| Crystal | Space group | System | Functional | Calculated band gap [eV] |
|---|---|---|---|---|
| ZnCl2 | P-3m1 | - | HSEsol | 5.6 |
| Sc$_2$GeSb$_2$Te$_7$ | P-3m1, trigonal | - | DFT (LDA) | 0.0 |
| Cs$_2$ZnS$_2$ | Ibam, orthorhombic | - | GLLB-SC | 5.7 |
| GaSc$_3$N$_4$ | P-43m, cubic | - | hybrid DFT (HSE06) | 3.2 |
| Au$_2$SnS$_3$ | Cc, monoclinic | - | HSE06@PBE | 2.0 |
| Na4OI2 | I4/mmm | - | HSE06@PBE | 3.9 |
| Ba3SrNb2O9 | P63/mmc | -1.5% biaxial strain in the (0001) plane | HSE06@PBE | 5.4 |
| KLi$_2$F$_3$ | Immm, orthorhombic | P = 4.5 GPa | PBE+D3(BJ) | 7.2 |
| LuYSe2F2 | R-3m | +1.6% biaxial strain in (0001), no Poisson relaxation | LDA (VWN) | 1.8 |
| Ge$_3$SiO$_8$ | P2/m, monoclinic | - | GW (G₀W₀@PBE) | 4.3 |
| Cd$_3$MgZn$_2$O$_6$ | P31m, trigonal | under uniaxial strain of +0.5% in the [11-20] direction | PBE0@PBE | 2.5 |
| CoCO$_3$ (cobaltous carbonate) | R-3c, rhombohedral | under uniaxial strain of +3% in the [0001] direction | hybrid DFT (HSE06) | 4.6 |